DFT results

crystal & space group & case & method & remark & result \\
\hline
monoclinic Sn$_3$Tl$_2$Au & Cm, no. 8 & - & DFT-r2SCAN & with spin-orbit coupling & formation energy ΔE$_{cp}$ relative to the most competing phases 70 meV per atom \\
KSb2Se4 & P-1 & - & an optimally tuned hybrid with spin-orbit coupling & - & theoretical band gap E$_g$ 1.77 eV \\
scheelite-type zirconium germanate(001) & - & - & the study of adsorption in HSE06+D4 (starting from r²SCAN's structures) & - & energy change on hydrogen adsorption using the HSE06 hybrid functional with Grimme's D4 dispersion 0.75 eV \\
LaPt4B & P6/mmm & (10-10) surface & DFT-r2SCAN & - & surface energy 1.56 J/m2 \\
triclinic V$_{24}$Al$_7$YO$_{72}$ & P-1, no. 2 & - & DFT-r2SCAN & - & ρ 2.85 g/cm^3; formation energy ΔE$_{cp}$ relative to the most competing phases 12 meV per atom; cohesion energy 5.99 eV atom⁻¹ \\
rhombohedral Zr$_3$C & R-3m, no. 166 & single cadmium impurity atom & DFT-r2SCAN & - & Cd solution energy E$_{sol}$ -0.81 eV; Cd solution enthalpy at saturation -0.42 eV; relaxation volume of the Cd solute -1.9 Å3 \\
rhombohedral InScTe$_3$ & R3m, no. 160 & - & r²SCAN+rVV10 & - & theoretical band gap E$_g$ 0.62 eV \\
monoclinic BiSn$_4$In(112) & C2/m, no. 12 & - & DFT-r2SCAN & perhaps lowered by a distortion & surface energy 0.24 J/m2 \\
monoclinic Zr$_4$C$_3$ & C2/m, no. 12 & single silicon impurity atom & DFT-r2SCAN & - & Si solution energy E$_{sol}$ -0.46 eV; Si solution enthalpy at saturation 1.58 eV; relaxation volume of the Si solute 13.1 Å3 \\
rhombohedral ZnHg$_4$S$_5$ & R3m, no. 160 & - & NEVPT2 & - & Co²⁺ ⁴A_2 → ⁴T_1(F) transition energy 0.694 eV; Co²⁺ ⁴T_1(P) band position 2.28 eV \\
orthorhombic InSbSe$_3$ & Cmc2$_1$, no. 36 & - & r²SCAN+rVV10 & - & magnetization M 0.00 μB per atom \\
monoclinic BeBaSiO$_4$ & Cm, no. 8 & - & DFT-HSE06 & - & theoretical band gap E$_g$ 6.32 eV \\